crystal  case  theory  Al-H bond distance (bond that forms during the reaction) [angstrom]  MBO(Al–H) for the bond formed during the reaction
reactant complex of the gas-phase ligand exchange SiH2I2 + Al(N(CH3)2)3 → SiHI2N(CH3)2 + AlH(N(CH3)2)2  singlet  ωB97X-D3(BJ)  3.33  0.02